Computed values

Ba2TiSnO6 in Fm-3m
functional: vdW-DF3-opt1
Hill-averaged shear modulus G_H: 104.6 GPa
Young's modulus (Voigt–Reuss–Hill average): 258.9 GPa
E_mix (ref. BaTiO3 and BaSnO3, both P4mm): -9.275 meV atom⁻¹
Hill-averaged Poisson ratio: 0.237
polycrystalline longitudinal sound velocity: 6.753 km s⁻¹
polycrystalline shear wave velocity: 3.962 km s⁻¹

BaNb2O6 in Pbam
functional: PBEsol
Hill-averaged shear modulus G_H: 59.97 GPa
Young's modulus (Voigt–Reuss–Hill average): 155.4 GPa
Hill-averaged Poisson ratio: 0.295
polycrystalline longitudinal sound velocity: 6.040 km s⁻¹
polycrystalline shear wave velocity: 3.255 km s⁻¹

ZrTa2N4 in Cmcm
functional: MACE-MPA-0 (machine-learned potential)
Hill-averaged shear modulus G_H: 108.5 GPa
Young's modulus (Voigt–Reuss–Hill average): 285.2 GPa
Hill-averaged Poisson ratio: 0.315

Cu2CdSnSe3Te in Cm
functional: PBEsol
Hill-averaged shear modulus G_H: 20.69 GPa
Young's modulus (Voigt–Reuss–Hill average): 55.59 GPa
Hill-averaged Poisson ratio: 0.343

CsBiSSe in R3m
functional: PBEsol
Hill-averaged shear modulus G_H: 20.66 GPa
Young's modulus (Voigt–Reuss–Hill average): 52.41 GPa
elastic stiffness constant C11: 65.09 GPa
elastic stiffness constant C12: 18.53 GPa
elastic stiffness constant C13: 26.19 GPa
elastic stiffness constant C33: 68.60 GPa

MgZnSnO4 in Imma
functional: rigid-ion Morse (force field)
Hill-averaged shear modulus G_H: 64.38 GPa
Young's modulus (Voigt–Reuss–Hill average): 168.4 GPa
Hill-averaged Poisson ratio: 0.308
polycrystalline longitudinal sound velocity: 6.414 km s⁻¹
polycrystalline shear wave velocity: 3.379 km s⁻¹
Debye temperature (elastic): 498.9 K

BiSbSeTe2 in Cm
functional: MACE-MPA-0+D3(BJ) (machine-learned potential)
Hill-averaged shear modulus G_H: 18.01 GPa
Young's modulus (Voigt–Reuss–Hill average): 46.02 GPa
Hill-averaged Poisson ratio: 0.278

La3In2Ga2 in C2/m
functional: PET-OMat-S (machine-learned potential)
Hill-averaged shear modulus G_H: 25.35 GPa
Young's modulus (Voigt–Reuss–Hill average): 64.73 GPa
Hill-averaged Poisson ratio: 0.277
polycrystalline longitudinal sound velocity: 3.572 km s⁻¹
polycrystalline shear wave velocity: 1.986 km s⁻¹
Debye temperature (elastic): 214.3 K